crystal & space group & case & method & result \\
\hline
BiPtTiO6 & C2 & - & HSE06+D3 & computed smallest valence-to-conduction band separation at the same k-point 2.22 eV; density 8.94 g/cm^3 \\
Zn$_7$Be$_7$Se$_{10}$S$_4$ & #143 & - & hybrid DFT (HSE06) & computed smallest valence-to-conduction band separation at the same k-point 3.81 eV \\
CrWO$_4$ & #12 & - & hybrid DFT (HSE06) & computed smallest valence-to-conduction band separation at the same k-point 2.01 eV; density 7.99 g/cm^3; energy above the convex hull of competing phases -26 meV per atom \\
Cd2Zn5Fe2S10 & P21 & - & hybrid DFT (HSE06) & computed smallest valence-to-conduction band separation at the same k-point 1.39 eV \\
BaMnSc$_2$S$_5$ & #11 & - & DFT (r2SCAN) & computed smallest valence-to-conduction band separation at the same k-point 1.65 eV \\
Al$_2$GeO$_5$ & #58 & - & hybrid DFT (HSE06) & computed smallest valence-to-conduction band separation at the same k-point 5.72 eV; computed E$_g$ (with SOC) 5.72 eV \\
SiB$_2$O$_5$ & #155 & - & hybrid DFT (HSE06) & computed smallest valence-to-conduction band separation at the same k-point 7.78 eV \\
MgGe$_2$O$_5$ & #2 & treated as non-magnetic & r2SCAN+U & computed smallest valence-to-conduction band separation at the same k-point 3.56 eV \\